Computed values

## Mo at the Σ11 (113)[1-10] symmetric tilt grain boundary in fcc Ir, substituting for Ir, 2.72 solute atoms per nm²
PBEsol + SOC + Landauer transport results
remark: the same calculation in r2SCAN missed its lab check on pure metals' clean boundaries; the solute hardly binds there; the solute's site lies off the boundary plane; may not be converged
specific resistance added to the clean boundary's: 0.117 fΩ m²
specific resistance: 0.445 fΩ m²
mean electron reflection probability: 46.3 %
Landauer conductance per area: 1.041 ×10¹⁵ S/m²